{"compound": "monoclinic SnSiGe4N8", "space_group": "No. 12", "method": "RPBE", "remark": "doubtful: it includes the strain energy of another functional's geometry", "mixing enthalpy with respect to Imma SnGe2N4 and Imma SiGe2N4 [meV per atom]": 30.82}